With RPBE, we obtain for a single Pt atom adsorbed at an A-type, square-microfaceted step of Zr(0001) (remark: the same calculation in r2SCAN+rVV10 missed its lab check on barriers; the program warned about an electronic state; the slab's magnetism may be an artefact) a hopping barrier on the upper terrace of 0.324 eV, a hopping barrier along the step's foot of 0.528 eV, a barrier for descending the step by a hop, from its upper edge of 1.078 eV, a Ehrlich-Schwoebel barrier by a hop (descent saddle less terrace saddle) of 0.875 eV, a barrier for descending the step by exchange, from its upper edge of 0.502 eV and a Ehrlich-Schwoebel barrier by exchange (descent saddle less terrace saddle) of 0.299 eV.

With ωB97M-V//r2SCAN+rVV10, we obtain for the reaction O-SiHCl2* + OH → O-SiHCl(OH)* + Cl (ligand's substitution by a radical; following O-H* + SiHCl3 → O-SiHCl2* + HCl; the grafted Si is bonded to one O of the surface) on α-cristobalite SiO2(101) with 4.9 single Si-OH groups per nm² (surface cell area 1.63 nm²) (remark: not checked against measurements; an electron probably moves on adsorption; the surface has already gained unpaired spins) an adsorption energy before reaction (negative if bound) of -0.95 eV.

Calculations on carbon at the lead position in rock-salt lead selenide (space group #225) with DD-RSH-CAM yield a distance from the C atom to its nearest neighbour, Se (charge +2) of 1.85 Å, a displacement of the C atom from the lattice site (charge +2) of 1.44 Å, a distance from the C atom to its nearest neighbour, Se (charge +1) of 1.89 Å and a displacement of the C atom from the lattice site (charge +1) of 1.24 Å.

Calculations on cleavage through a sheet of C on Si sites in the (001) plane of MoSi2 (space group I4/mmm) (C11b structure, 2.44 C per nm² or 1 per 4 primitive cells of the plane, neutral cell, cut between atomic planes 1.33 Å apart, with Si outermost on both sides, with C on the relaxed surface after cleaving) with DFT (r2SCAN) yield a work function (of the face with C) of 4.91 eV.

With PBEsol on rescaled r2SCAN geometries, we obtain for an additional Cl atom in a-W4N (in one cell, at the most stable site, with nearby atoms W 2.38, W 2.38, W 2.55, W 2.57, N 2.64, N 2.68, N 2.69, N 2.70 Å away, without zero-point energy) (remark: not checked against measurements; a learned potential made the glass) a solution energy at the most stable site (per atom, from Cl2 gas) of 0.01 eV.

Calculations on fluorine at the phosphorus position in cubic ordered Ga0.75Al0.25P (space group #215) (alloy with an ordered atomic arrangement) with DD-RSH-CAM yield a distance from the F atom to its nearest neighbour, Al (charge +2) of 1.74 Å, a displacement of the F atom from the lattice site (charge +2) of 0.52 Å, a distance from the F atom to its nearest neighbour, Al (charge 0) of 1.78 Å, a displacement of the F atom from the lattice site (charge 0) of 1.16 Å, a distance from the F atom to its nearest neighbour, Al (charge -2) of 1.68 Å and a displacement of the F atom from the lattice site (charge -2) of 1.21 Å.

With DD-r2SCAN, we obtain for interstitial aluminum in corundum (alumina) (μ_tot(q = +2) = 1 μB, μ_tot(q = +1) = 0 μB) (remark: one charge is never the lowest (negative U); such values missed their lab check) a relaxation energy (charge +2, from the geometry of charge +1) of 2.02 eV, a Huang Rhys factor (charge +2, from the geometry of charge +1) of 29, an effective phonon energy (charge +2, along the +2/+1 configuration coordinate) of 64 meV, a relaxation energy (charge +1, from the geometry of charge +2) of 1.99 eV, a Huang Rhys factor (charge +1, from the geometry of charge +2) of 29 and an effective phonon energy (charge +1, along the +2/+1 configuration coordinate) of 63 meV.

With r2SCAN+rVV10, we obtain for the reaction Si-H + CH3OH → Si-OCH3 + H2 of one molecule with one Si-H bond in non-crystalline SiC hydrogenated to 42 at.% H (cell formula Si40C44H60) (at one 1.48 Å bond picked as typical, with the attacked Si bonded to 1 H, 1 C and 2 Si, and the leaving H to 1 Si, with the molecule beside it, before it reacts) (remark: the glass is a bond-switching model) a Bader charge of the attacked Si of 1.03 e, a Bader charge of the leaving H of -0.66 e, a Bader charge of the molecule's O of -1.20 e and a Bader charge of the transferred H of 0.61 e.

Calculations on CH3N* → CH3* + N*, Al/Cu-terminated θ-CuAl2(101) with r2SCAN+rVV10//rev-vdW-DF2 (remark: not checked against measurements; the surface itself rearranges) yield a reaction energy (each species adsorbed separately) of -0.53 eV.

With rev-vdW-DF2, we obtain for the band of the bend of CH bonded to two C and Pt (mixed with the bend of CH bonded to two C and Ir; C-C stretch of CH bonded to two C and Pt; the 2nd highest in wavenumber of 4 such; one mode per cell) at the reacting site after the step Pt(MeCp)Me3 → Pt(MeCp)Me2* + Me* on adsorbate-free Ir(111) (1.0 nm² supercell) (remark: not checked against measurements; other bonds also changed, which the equation doesn't show; the product may have lower forms) an infrared intensity (per cell, field normal to the surface) of 0.0 km/mol.

With a collision-limit estimate on ωB97M(2)//PBE0-D3(BJ), we obtain for the gas-phase reaction Y(C5Me5)3 → Y(C5Me5)2 + C5Me5 (remark: not checked against measurements) a log10 of an upper bound on the high-pressure rate constant in s⁻¹ (200 °C) of -1.5.

Calculations on the fcc Cu Σ5(310)[001] symmetric tilt grain boundary with substitutional Ge (one Ge atom per 0.20 nm² of GB area, tension normal to the GB at 0 K, lateral lattice parameters fixed, 40-site bicrystal, minimum width 3.6 Å, GB spacing 12 Å) with DFT (r2SCAN) yield a mean lateral stress (at the highest normal stress, tension positive) of 9.1 GPa and a shear stress on the boundary plane (at the highest normal stress) of 0.0 GPa.

With DFT-PBEsol, we obtain for w-AlN with 25% of the cation sites occupied by Mg and 25% by Hf (dopants in fully substituted c-axis columns) (Al24Mg12Hf12N48 supercell, zero stress) (remark: the same calculation in r2SCAN+rVV10 missed its lab check) an optical permittivity perpendicular to c of 5.36 and an optical permittivity along c of 5.80.

With HSE06 ΔSCF on r2SCAN+rVV10 geometries, we obtain for a C atom (bonded to 2 H and 2 F) of intact adsorbed CH2F2 on amorphous HfO2 with 6.7 OH per nm² (coverage 0.84 per nm²) (remark: its lab check passed, but had no case like this; one small patch, and a learned potential made the glass; less sure, as electrons probably drifted into a level that the hole pulls down) a core-level C 1s binding energy (from the vacuum level of the adsorbate-free surface, calibrated to one measured line) of 295.07 eV.

Calculations on Si on C's site next to interstitial C in 4H-SiC (space group P63mc) (in its lowest form at each charge) with DD-r2SCAN (remark: not checked against measurements) yield a relaxation volume (charge 0) of 23.5 Å³, a slope of the formation energy with tensile biaxial strain in the (001) plane (charge 0) of -860 meV/%, a slope of the formation energy with tensile strain under uniaxial stress along [100] (charge 0, minimum over orientations) of -422 meV/% and a slope of the formation energy with tensile strain under uniaxial stress along [100] (charge 0, maximum over orientations) of -192 meV/%.

With r2SCAN+rVV10, we obtain for the reaction Si-O + H2S → Si-SH + H-O of one molecule with one Si-O bond in fluorinated silicate glass (SiOF) containing 7 at.% F (Si36F8O68 cell) (at one 1.59 Å bond picked as typical, with the attacked Si bonded to 1 F and 3 O, and the leaving O to 2 Si at an angle of 153° to the bond) (remark: this method missed its lab check on reaction energies; the glass is a bond-switching model; the attacked bond doesn't fully break) a free energy of reaction (each gas at 1 bar, 25 °C) of 1.94 eV, a free energy of reaction (each gas at 1 bar, 400 °C) of 2.56 eV and a free energy of reaction (each gas at 1 bar, 900 °C) of 3.34 eV.